crystal  case  method  remark  result
a-Al2O3 (7.2 F/nm²)  F atom (bonded to C; one of 2 alike) of intact adsorbed CHF3, surface coverage 0.90 nm⁻²  PBEsol ΔSCF on r²SCAN+rVV10 geometries  not checked against measurements; one small patch, and a learned potential made the glass; the surface is metastable, as it has a lower form  chemical shift ΔEb of the fluorine 1s binding energy relative to fluorine bonded to carbon in CHF3 vapour 0.67 eV
OH-terminated α-quartz SiO2(0001) with 9.7 OH nm⁻² as geminal silanols  F atom (bonded to B; one of 3 alike) of intact adsorbed BF3, surface coverage 0.70 nm⁻²  PBEsol ΔSCF on r²SCAN+rVV10 geometries  not checked against measurements  chemical shift ΔEb of the fluorine 1s binding energy relative to fluorine bonded to boron in BF3 vapour -2.93 eV
am-HfO2 with a surface OH concentration of 6.7 per nm²  F atom (bonded to Hf of the surface) of reacted XeF2 (split into Xe (with no bond to the surface) and 2 × F (on Hf)), surface coverage 0.84 nm⁻²  r²SCAN ΔSCF on r²SCAN+rVV10 geometries  not checked against measurements; one small patch, and a learned potential made the glass; other products may be lower  chemical shift ΔEb of the fluorine 1s binding energy relative to fluorine bonded to xenon in XeF2 vapour -3.59 eV; F 1s XPS shift due to initial-state effects, relative to Xe-bound F in XeF2 vapor -2.65 eV; F 1s final-state shift (screening part only) vs. Xe-bonded F in XeF2(g) -0.94 eV